Mg substituting for Pb in Th5Pb3 (space group P63/mcm) (1 in 12) was studied in DFT-r2SCAN, where its a-axis lattice constant equals 9.546 Å, its unit cell dimension c equals 6.511 Å, its mean dopant–neighbour distance over the 11 closest atoms equals 3.452 Å and its relative change in volume per atom equals -0.261 %.

InPt2Ti2Sb (space group I-42d) was studied in DFT-HSE06, where its a-axis lattice constant equals 6.154 Å, its unit cell dimension c equals 12.38 Å, its calculated density equals 10.24 g cm⁻³, its nearest-neighbor distance averaged over all atoms equals 2.658 Å and its average distance d_avg from In to the 10 nearest atoms equals 2.917 Å.

Within DFT-r2SCAN, AuCuRb2Cl6 (space group I4/mmm) is found to have an a-axis lattice constant of 7.075 Å and a unit cell dimension c of 10.63 Å.

Within DFT-PBEsol, CuHf2Si4 (space group Cmcm) is found to have an a-axis lattice constant of 3.650 Å, a cell length b of 32.11 Å, a unit cell dimension c of 3.642 Å, a calculated density of 8.292 g cm⁻³, a nearest-neighbor distance averaged over all atoms of 2.531 Å and a closest atom–atom distance of 2.381 Å.